Calculated properties

formula, symmetry, case, method, DOS near E_F (about ±0.4 eV) [states/eV per atom]
trigonal Hf3N6Ti2V, P3m1, -, HSE06, 0.353
tetragonal Rh9Ti2Zn, P4/mmm, "neutral Ti vacancy defect (Vac_Ti), 48 atoms/cell", r2SCAN, 0.905
orthorhombic Sn4Y3, Cmcm, -, SG4, 0.401
trigonal Ag5Au4InSn2, P3m1, -, MS-PBEl, 0.303